{"formula": "LaHfZr₄GeNbO₁₆", "sg": "#4", "xc": "r2SCAN", "G [GPa]": 59, "modulus of elasticity [GPa]": 161}
{"formula": "Ca₂AgBiTe₄", "sg": "#65", "xc": "r2SCAN+rVV10", "G [GPa]": 22, "modulus of elasticity [GPa]": 56}
{"formula": "LiTlPbO4", "sg": "Imma", "xc": "r2SCAN", "G [GPa]": 39, "modulus of elasticity [GPa]": 101}
{"formula": "SrW6Br6Cl8", "sg": "R-3", "xc": "r2SCAN", "G [GPa]": 4, "modulus of elasticity [GPa]": 10}